Computed values

Within r²SCAN+rVV10, the reaction Ti-O + NH3 → Ti-NH2 + H-O of one molecule with one Ti-O bond in TiSi₂O₆ (amorphous) (pre-reaction complex at one 1.82 Å bond chosen for a low-energy transition state, attacked Ti bonded to 4 O, leaving O bonded to 2 Ti, Ti–O–Ti angle 131°) (remark: a learned potential made the glass) is found to have an internuclear distance r between the attacked titanium and the leaving oxygen of 1.92 angstrom, an interatomic distance from the attacked Ti center to the N of the reacting molecule of 2.15 angstrom, an interatomic distance between the reacting molecule's N and the migrating H of 1.03 angstrom and an interatomic distance between the departing O and the migrating H of 2.75 angstrom.